Within HSE06 (relaxed in HSE06), a substitutional chlorine impurity (Cl_O) in amorphous InGaZnO₄ prepared by melt quenching at 3 K/ps (oxygen position formerly bound to one zinc (1.99 Å) and two indium atoms (2.03, 2.05 Å)) (remark: a learned potential made the glass; not checked against measurements; one site in one model; includes a lasting rearrangement of the glass) is found to have a (+/-) defect level below the bottom of the conduction band of -0.67 eV.